Compound & System & Theory & Remark & log10 of the site-normalized net reaction rate in s⁻¹ at 250 °C, with competing channels neglected & log10 of the site-normalized net reaction rate in s⁻¹ at 350 °C, with competing channels neglected \\
\hline
amorphous HfO2 with 6.7 OH/nm² & reaction O-[C4H12NSi]* + HfI4 → O-HfI3* + [C4H12NSi]I at a full inhibitor layer of bis(dimethylamino)dimethylsilane (bound by SiMe2(NMe2)2 + H* → SiC4H12N* + C2H7N; 1.7 per nm²), less one molecule per cell,, in-plane cell area 1.19 nm², pressure of the gas 10 Pa & transition-state theory on ωB97M-V//r²SCAN+rVV10 & not checked against measurements; one patch of a glass that a learned potential made; with estimated vibrations & -1.3 & -1.0 \\